gaseous ICl, name: iodine monochloride
functional: r²SCAN-D4//ωB97X-D3(BJ)
remark: not checked against measurements
ionisation energy (vertical): 9.85 eV
adiabatic ionization potential: 9.85 eV
E(neutral) − E(anion) with both at the neutral equilibrium geometry: 1.42 eV
adiabatic EA: 2.67 eV
first VDE of the corresponding monoanion: 3.54 eV

gaseous ZrCl3(OEt), name: trichloro(ethoxo)zirconium
functional: ωB97M-V//ωB97X-D3(BJ)
remark: not checked against measurements
ionisation energy (vertical): 11.17 eV
adiabatic ionization potential: 10.28 eV
E(neutral) − E(anion) with both at the neutral equilibrium geometry: 0.26 eV
adiabatic EA: 1.03 eV
first VDE of the corresponding monoanion: 1.93 eV

gaseous Mo(C6H6)(CO), name: (benzene)(carbonyl)molybdenum
functional: ωB97M-V//ωB97X-D3(BJ)
remark: not checked against measurements
ionisation energy (vertical): 6.48 eV
adiabatic ionization potential: 6.29 eV
E(neutral) − E(anion) with both at the neutral equilibrium geometry: 0.36 eV
adiabatic EA: 0.59 eV
first VDE of the corresponding monoanion: 0.85 eV

gaseous SiH3(NH2), name: aminosilane
functional: CCSD(T)//ωB97X-D3(BJ)
remark: not checked against measurements
ionisation energy (vertical): 10.08 eV
adiabatic ionization potential: 9.53 eV

gaseous GeHBr, name: bromogermylene
functional: B2GP-PLYP-D3(BJ)//ωB97X-D3(BJ)
ionisation energy (vertical): 9.37 eV

gaseous Ir(OH)3, name: trihydroxoiridium
functional: r²SCAN-D4//ωB97X-D3(BJ)
remark: not checked against measurements
ionisation energy (vertical): 8.67 eV
adiabatic ionization potential: 8.42 eV
E(neutral) − E(anion) with both at the neutral equilibrium geometry: 0.39 eV
adiabatic EA: 1.10 eV
first VDE of the corresponding monoanion: 2.00 eV

gaseous Rh(O)H, name: hydridooxorhodium
functional: PBE0-D3(BJ)//ωB97X-D3(BJ)
remark: not checked against measurements
ionisation energy (vertical): 9.23 eV
adiabatic ionization potential: 9.06 eV
E(neutral) − E(anion) with both at the neutral equilibrium geometry: 1.58 eV

gaseous SnBrI2, name: bromodiiodotin
functional: PBE0-D3(BJ)//ωB97X-D3(BJ)
remark: not checked against measurements
ionisation energy (vertical): 8.43 eV
adiabatic ionization potential: 7.88 eV
adiabatic EA: 3.83 eV

gaseous IrBr3, name: iridium tribromide
functional: CCSD(T)//ωB97X-D3(BJ)
remark: not checked against measurements
ionisation energy (vertical): 9.18 eV
E(neutral) − E(anion) with both at the neutral equilibrium geometry: 3.23 eV

gaseous WH2F, name: fluorodihydridotungsten
functional: CCSD(T)//ωB97X-D3(BJ)
remark: not checked against measurements
ionisation energy (vertical): 8.70 eV
adiabatic ionization potential: 8.51 eV
E(neutral) − E(anion) with both at the neutral equilibrium geometry: 0.62 eV
adiabatic EA: 1.10 eV
first VDE of the corresponding monoanion: 1.73 eV

gaseous BCl2(OH), name: dichloro(hydroxy)borane
functional: ωB97M-V//ωB97X-D3(BJ)
remark: not checked against measurements
ionisation energy (vertical): 11.73 eV
adiabatic ionization potential: 11.21 eV

gaseous GeOCl, name: chlorooxogermanium
functional: PBE0-D3(BJ)//ωB97X-D3(BJ)
remark: not checked against measurements
ionisation energy (vertical): 10.47 eV
adiabatic ionization potential: 9.55 eV
E(neutral) − E(anion) with both at the neutral equilibrium geometry: 2.95 eV
adiabatic EA: 3.35 eV
first VDE of the corresponding monoanion: 3.67 eV

gaseous SnMe3(NC4H8), name: trimethyl(pyrrolidino)tin
functional: r²SCAN-D4//ωB97X-D3(BJ)
remark: not checked against measurements
ionisation energy (vertical): 7.27 eV
adiabatic ionization potential: 6.51 eV

gaseous InH2(NEtMe), name: (ethylmethylamido)dihydridoindium
functional: CCSD(T)//ωB97X-D3(BJ)
remark: not checked against measurements
ionisation energy (vertical): 7.92 eV
adiabatic ionization potential: 7.41 eV
adiabatic EA: 0.46 eV
first VDE of the corresponding monoanion: 1.17 eV

gaseous AsH2(SMe), name: (methanethiolato)arsine
functional: r²SCAN-D4//ωB97X-D3(BJ)
remark: not checked against measurements
ionisation energy (vertical): 8.88 eV
adiabatic ionization potential: 8.40 eV
adiabatic EA: 0.23 eV
first VDE of the corresponding monoanion: 1.23 eV

gaseous In(EtCp)Me, name: (ethylcyclopentadienyl)(methyl)indium
functional: PBE0-D3(BJ)//ωB97X-D3(BJ)
remark: not checked against measurements
ionisation energy (vertical): 6.31 eV
adiabatic ionization potential: 5.68 eV
E(neutral) − E(anion) with both at the neutral equilibrium geometry: 0.99 eV
adiabatic EA with rearrangement of the anion: 1.72 eV
VDE of the rearranged anion: 2.32 eV